monoclinic La1 Lu1 O5 Si1 (P21/c) by a calculation of Ce³⁺'s light (r2SCAN+U ΔSCF and a learned potential's force constants) => bandwidth of each component of the Ce³⁺ emission doublet at 300 K 347 meV
rhombohedral Gd7 O24 Sc1 Si6 (R3) by a calculation of Ce³⁺'s light (r2SCAN+U ΔSCF and a learned potential's force constants) => bandwidth of each component of the Ce³⁺ emission doublet at 300 K 448 meV